DFT results

dissociation of surface-bound cyclo[C(CHCH2)CCHCHCH] into cyclo[C(CHCH2)CCCHCH]* and H* on NiAl(100) terminated by Al by r2SCAN+rVV10//rev-vdW-DF2 (remark: the same calculation in rev-vdW-DF2 missed its lab check) => activation barrier from the adsorbed reactant 1.42 eV